According to r²SCAN ΔSCF on r²SCAN+rVV10 geometries, a surface N atom (bonded to 2 H and Si, and to Si of the adsorbate; donating 2 H bonds to N; 0.1 Å below the adsorbate-free surface's top heavy atom) beside intact adsorbed Si2Cl6 on β-Si3N4(0001) (6.0 NH2/nm², 6.0 NH/nm²) (areal coverage of 0.67 per square nanometer) (remark: its lab check passed, but had no case like this) has a core-level N 1s binding energy (from the vacuum level of the adsorbate-free surface, calibrated to one measured line) of 403.23 eV, a core-level N 1s binding-energy shift (relative to the substrate's own line) of 2.81 eV, an initial-state part of the N 1s shift (relative to the substrate's own line) of 2.44 eV and a final-state (screening) part of the N 1s shift (relative to the substrate's own line) of 0.37 eV.